DFT results

compound & space group & case & functional & result \\
\hline
sulvanite-type Cu3NbTe4 & - & - & DD-r²SCANH with spin-orbit coupling & excess of the least direct gap over the band gap by DD-r2SCANH 0.55 eV \\
Ba2ZrO4 & No. 62 & - & r²SCAN+rVV10 & theoretical least direct gap 4.19 eV \\
Tb6ThSe8 & No. 12 & - & r²SCAN & volume 26 Å³/atom \\
Sr2Pd12P7 & No. 147 & (3-2-11) surface plane & RPBE & adsorption energy of H by RPBE -0.38 eV; adsorption energy of S by RPBE -0.68 eV; adsorption energy of H less that of S by RPBE 0.29 eV \\
MgBe3Po2Te2 & No. 25 & - & an optimally tuned hybrid (PBE-based, with a spin-orbit correction) & theoretical excess of the least direct gap over the band gap, by the optimally tuned hybrid 0.00 eV \\
Sr7Nb6O21 & No. 148 & v_O^{0}, under oxygen-rich conditions & r²SCAN & formation energy 5.9 eV \\
pyrochlore Tl2Rh2O7 & - & - & SCAN & density 9.26 g/cm³; states at Fermi level 0.25 per eV per atom \\
Zr2O2SeS & P4/nmm & interstitial H & the study of a defect (r²SCAN+rVV10, against HSE06's band edges) & defect's formation energy in mid-gap, under the growth that favours it 1.02 eV \\